Simulation summary

Zr3C2N (C2/m) was studied in SevenNet-l3i5 (machine-learned potential), where its volume equals 13 Å³ per atom.
the GaIrGe2(110) surface (Cmcm) (10.7-Å-thick slab) was studied in BLYP, where its near-Fermi-level density of states (DOS, window half-width ≈ 0.2 eV) equals 0.302 states/eV per atom.